Computed values

Formula  Case  Functional  Remark  ΔE<sub>B</sub>(In 3d5/2) relative to the substrate line [eV]  In 3d5/2 initial-state shift vs. the substrate line [eV]  Final-state component of the In 3d5/2 CLS (referenced to the substrate line) [eV]
bare bixbyite In2O3(111)  surface In atom (bonded to 5 O, and to Cl of the adsorbate; 0.8 Å below the adsorbate-free surface's top heavy atom) beside reacted HfCl4 (split into Cl3Hf (on In and O) and Cl (on In)), coverage 0.56 per nm²  r2SCAN ΔSCF on r2SCAN+rVV10 geometries  its lab check passed, but had no case like this; other products may be lower  -0.08  -0.19  0.11